Computed values

Formula; System; Functional; Remark; q_Bader(attacked S) [e]; QTAIM charge of the leaving S atom [e]; Partial charge (Bader) on the molecule's Cl [e]; Partial charge (Bader) on the transferred H [e]
amorphous-phase GeS2; reaction S-S + HCl → S-Cl + H-S of one molecule with one S-S bond, at one 2.05 Å bond picked for a low transition state, with the attacked S bonded to 1 S and 1 Ge, and the leaving S to 1 S and 1 Ge at an angle of 100° to the bond, in the product; r2SCAN+rVV10; "a learned potential made the glass; the attacked bond doesn't fully break"; -0.11; -0.25; -0.35; 0.04